* α-cristobalite SiO2(101) with 4.9 Cl per nm², etch step (*O)3SiCl + HF(g) + HF(g) → (*O)2SiClF + *OH + HF(g) (HF breaking the Si-O back bond, with a second HF as the proton's relay), 1.63 nm² cell: r²SCAN+rVV10 length of the new Si-F bond in the product 1.59 Å, length of the new O-H bond in the product 0.96 Å